DFT results

Crystal, Case, Method, Remark, "Isotropic B-11 hyperfine coupling constant of the atom with the largest spin density, charge state -1 [MHz]"
a Si dangling bond (backed by three Si) with B in place of the Si near the interface of HfO2 on Si(001), "0.7 Å into the Si from interface 2, the lower (001) face of Si against HfO2", HSE06, one site in one model; this method missed its lab check, 51.3